{"compound": "UGeSe", "space_group": "P4/nmm", "method": "r²SCAN", "maximum on-site magnetic moment [μ_B]": 2.27, "μ_0M [T]": 0.00, "magnitude of the spin polarisation P at the Fermi energy [%]": 0.0, "energy of the lowest non-ferromagnetic order relative to the ferromagnetic state [meV per magnetic atom]": -7, "measured": "UGeSe (UGeTe type, I4/mmm): ordered moment = 0.3 μB (for U)"}
{"compound": "KNaMn2O4", "space_group": "P21/m", "method": "r2SCAN+rVV10", "maximum on-site magnetic moment [μ_B]": 3.20, "μ_0M [T]": 0.00, "energy of the lowest non-ferromagnetic order relative to the ferromagnetic state [meV per magnetic atom]": -98.7}